DFT results

We ran r2SCAN+rVV10 on a (101) slab of K₃In₄Bi₄ (Immm) and found that its surface energy γ is 0.35 J/m2. When a (110) slab of petzite Ag₃AuTe₂ is calculated with r2SCAN+rVV10, the surface energy γ is 0.46 J/m2.